Hf5MnFe4 (P4/mmm) was studied in HSE06, where its calculated E$_{g}$ equals 0.00 eV.
A neutral Sc vacancy (next to 4 Cu and 8 Sc) in Sc5Cu2 (C2/c) (28-atom cell, Sc-rich) was studied in SevenNet-0 (machine-learned potential), where its defect formation energy equals 0.59 eV.
Cs$_{2}$LiAlH$_{6}$ (Fm$\bar{3}$m, #225) was studied in HSE06, where its calculated E$_{g}$ equals 3.11 eV.
Within PBEsol, a Na substitutional on Ti in MoSi2-type Ti$_{2}$Pd (I4/mmm, #139) (1/18 substitution) is found to have a DOS near E$_{F}$ (about ±0.4 eV) of 0.885 states/eV per atom.
TaTi$_{5}$O$_{12}$ (C2/m, #12) was studied in r²SCAN, where its unit cell dimension a equals 8.842 Å, its cell length b equals 6.576 Å and its unit cell dimension c equals 7.186 Å.
Within LDA, Sr$_{4}$AsPClBr (P2/m, #10) (remark: doubtful) is found to have a direction-averaged hole mass m$_{h}$ (harmonic mean) of 0.621 m_0.
Cd2Sn2AsP3 (Fmm2) was studied in SevenNet-0 (machine-learned potential), where its arithmetic mean of the Voigt and Reuss shear moduli equals 17.55 GPa, its Young's modulus (Voigt–Reuss–Hill average) equals 47.39 GPa, its ω$_{max}$(Γ) of the simulation cell equals 298.0 cm^-1, its E$_{mix}$ (ref. CdSnAs$_{2}$ and CdSnP$_{2}$, both P$\bar{4}$m2) equals -4.427 meV atom⁻¹, its ν$_{VRH}$ equals 0.350 and its polycrystalline longitudinal elastic wave velocity v$_{l}$ equals 3.955 km s⁻¹.
Ni$_{3}$Ag$_{5}$Au$_{4}$In$_{4}$ (P$\bar{4}$3m, #215) was studied in TPSS, where its DOS near E$_{F}$ (about ±0.4 eV) equals 0.409 states/eV per atom.
The (100) surface of MgLaRhGe$_{2}$ (I$\bar{4}$m2, #119) (slab thickness = 10.4 Å) was studied in r²SCAN, where its γ$_{surf}$ equals 1.38 J m-2.
Within SG4, a neutral Ta-on-Mo antisite (site 1 of 5) in Ta3Mo5 (R3m) (32-atom cell) is found to have a DOS near E$_{F}$ (about ±0.4 eV) of 0.587 states/eV per atom.
A Pd substitutional on Ge in Zr$_{2}$TiGeO$_{8}$ (P2, #3) (1/4 substitution) was studied in r2SCAN+D3(BJ) (remark: doubtful: it includes the strain energy of another functional's geometry), where its substitutional energy equals 4.89 eV.
The (100) surface of LaPd2GaGe (P4/nmm) (8.6 Å film) was studied in r2SCAN+rVV10, where its E$_{vac}$ − E$_{F}$ equals 4.01 eV.
A neutral Ga monovacancy in GaAl$_{3}$PAs$_{3}$ (P3m1, #156) (simulation box of 32 atoms) was studied in PBEsol (remark: doubtful), where its total spin magnetic moment of the cell equals 1.072 Bohr magnetons.
A Co substitutional on Pd in Fr$_{2}$PdBr$_{6}$ (Fm$\bar{3}$m, #225) (1/4 substitution) was studied in r²SCAN (remark: doubtful), where its largest local spin magnetic moment μ$_{spin}$ equals 0.383 Bohr magnetons.
A N substitutional on O (site 1 of 4) in MgZn$_{3}$O$_{4}$ (Pmc2$_{1}$, #26) (12.5% N doping) was studied in r²SCAN, where its calculated HOMO-LUMO energy gap ΔE$_{HL}$ equals 0.000 eV.
Within mBEEF, a neutral Zn-on-Mg antisite (4-fold site) in Mg3ZnSn2O8 (Imm2) (28-atom cell, from the pure elements) (remark: doubtful: it includes the strain energy of another functional's geometry) is found to have a defect formation energy of 2.77 eV.